Calculated properties

## Bi2YS4Cl [C2/m], on the lattice of Bi2InS4Cl
HSE results
calculated bandgap energy: 2.50 eV